DFT results

In the lab, PbTe (Fm-3m) shows an electron affinity of 4.6 eV. The (001) surface plane of altaite (PbTe) (9.8 Å thick) was studied in LDA, where its electron affinity equals 4.17 eV.